DFT results

At the DD-RSH-CAM level, Sb on Zn's site in MgZnO2 (Pmc21) (an ordered alloy) (remark: this charge state isn't settled) shows a Sb–O nearest-neighbour bond length for charge +3 of 1.89 Å, a Sb off-site displacement, q = +3 of 0.27 Å, a Sb–O nearest-neighbour bond length for charge +1 of 2.07 Å and a Sb off-site displacement, q = +1 of 0.06 Å.
According to RPBE+D4, Cl diffusion in bulk Ir (remark: the same calculation in r2SCAN missed its lab check) has a substitutional chlorine energy relative to the most stable chlorine state there of 0.00 eV and an energy of the Cl_Ir–v_Ir pair above the most favourable Cl configuration there of 0.78 eV.
At the r²SCAN+rVV10 level, a Si atom (in SiH; bonded to H, and to 3 Pd of the surface; one of 2 alike) of reacted Si2H6 (split into 2 × SiH (on Pd) and 4 × H (on Pd)) on bare Pd(111) surface (adsorption density 0.95 nm⁻²) (remark: other products may be lower) shows a Si–H bond length of 1.49 Å, a shortest adsorbate–surface Si–Pd distance of 2.22 Å, a largest Si(adsorbate)–Pd(surface) bond distance of 2.28 Å and a vertical offset Δz from the highest non-H atom of the pre-adsorption surface of 1.7 Å.
According to HSE06 + a hydrogenic model with r²SCAN's band mass, Gd on Ge's site in Ge4SeS3 (P-1) (an ordered alloy, on the 2i site with 3 S neighbours at a mean 2.44 Å) (remark: this method missed its lab check; 4f levels left out) has a transition level ε(+/0) measured from the VBM of 1.61 eV and a transition level ε(+/0) measured down from the CBM of 0.03 eV.
At the RPBE on rescaled rev-vdW-DF2 geometries level, one Rh atom filling a single Ni vacancy 1.4 Å beneath the Al-terminated (100) facet of NiAl (remark: the same calculation in rev-vdW-DF2 missed its lab check on pure metals; the clean slab may be magnetic) shows an energy to replace one nickel atom with rhodium, using solid rhodium and ferromagnetic solid nickel as reservoirs of -0.77 eV.
According to PW6B95-D3(BJ)//ωB97X-D3(BJ), the gas-phase WH(CH3)5 + SiH4 ligand-exchange product complex before dissociation into WH2(CH3)4 and SiH3CH3 (spin singlet) (remark: not checked against measurements) has an enthalpy minus the summed enthalpies of the isolated reactants, all at 298 K of -109.1 kJ/mol.
According to HSE06 hybrid DFT, the C_N–Mg_B center in hexagonal boron nitride (at the measured lattice, charge +1, spin 1/2, about Cs symmetry, nucleus: N with 3 B at 1.44 to 1.45 Å, 2.45 Å from the atom with the most spin, mean of 2 alike, the lower in isotropic coupling's size of 2 such) has a p-orbital spin population in the atom's PAW sphere of 0.022 electrons.
At the ωB97M-V//ωB97X-D3(BJ) level, the reactant complex of the gas-phase oxidative addition Ru(acac)2(CO) + CH3CH2I → Ru(C2H5)(acac)2I(CO) (singlet; acac: acetylacetonate) (remark: not checked against measurements) shows an enthalpy minus the summed enthalpies of the isolated reactants, all at 298 K of -80.2 kJ/mol.
At the DD-PBE0 on HSE06 geometries level, interstitial Pt in alpha-Al2O3 (R-3c) (charge +1, spin 1/2, about C1 symmetry, nucleus: O with 4 Al at 1.86 to 1.99 Å, 2.48 Å from the atom with the most spin) shows a ¹⁷O A_iso of 9.22 MHz, a ¹⁷O dipolar hyperfine coupling T (A∥ = a_iso + 2T) of 1.03 MHz, a ¹⁷O C_Q of 2.96 MHz and a spin-up minus spin-down electron count in the atom's Voronoi cell of -0.010 electrons.
At the HSE06 on r²SCAN geometries level, an O atom (neighbours In at 2.11 Å (which has 5 O), Zn at 2.13 Å (5 O), In at 2.16 Å (5 O), In at 2.23 Å (6 O); 3.18 Å from the defect) at an O vacancy holding one H (charge 0; as H on metal; the missing O was bonded to 1 In, 2 Ga and 1 Zn; nearest metals Ga at 1.8 Å, In at 1.9 Å, Zn at 2.6 Å, Ga at 2.6 Å and In at 3.6 Å) in amorphous multicomponent oxide with In, Ga and Zn cations in a mole ratio of 1:2:1 (remark: not checked against measurements; a learned potential made the glass; this form is never the stable one in HSE06) shows an oxygen-17 isotropic hyperfine coupling (HFC) of -25.8 MHz, a ¹⁷O hyperfine coupling A_xx (smallest-magnitude principal value) of -15.8 MHz, a ¹⁷O hyperfine principal value (intermediate in magnitude) of -16.0 MHz and a largest-magnitude principal value of the ¹⁷O hyperfine tensor of -45.7 MHz.
At the r²SCAN+rVV10 level, the reaction Si-O + H2O → Si-OH + H-O of one molecule with one Si-O bond in amorphous TiSi2O6 (at one 1.61 Å bond picked as typical, with the attacked Si bonded to 4 O, and the leaving O to 1 Si and 1 Ti at an angle of 139° to the bond, at the transition state) (remark: a learned potential made the glass; other bonds change too; the attacked bond doesn't fully break; a higher saddle may lie on the way) shows an imaginary normal-mode frequency with the remainder of the glass matrix immobilized of 185 cm^-1, a d(Si–O) between the attacked and leaving atoms of 1.72 Å, a Si(attacked)–O(molecule) distance of 2.48 Å, a distance between the O of the molecule and the transferred H of 2.24 Å and a d(O_leaving–H_transferred) of 0.98 Å.
According to HSE06-D3(BJ)//r²SCAN+rVV10, the reaction O-Zr(C5H5)(NMe2)2* + H2O → O-Zr(C5H5)(NMe2)(OH)* + HNMe2 (co-reactant's ligand exchange; following O-H* + ZrCp(NMe2)3 → O-Zr(C5H5)(NMe2)2* + HNMe2; the grafted Zr is bonded to one O of the surface; one surface proton has also moved) on non-crystalline Ta2O5 with 4.7 surface OH per nm² (periodic surface cell, 1.27 nm²) (remark: r2SCAN+rVV10 missed its lab check on barriers; a barrierless path may exist; a lower path may exist; one patch of a glass that a learned potential made; other bonds change too; the starting surface has a lower form) has a reverse activation barrier measured from the adsorbed final state of 1.82 eV and a max(E_j − E_i) over all states i and later states j of the reaction path, including the desorbed state of 0.73 eV.